{"compound": "NaLiBeS2", "space_group": "Ima2", "method": "HSE06 hybrid DFT", "remark": "doubtful: it includes the strain energy of another functional's geometry", "E_mix (ref. Na2BeS2 and Li2BeS2, both Ibam) [meV/atom]": 25.35}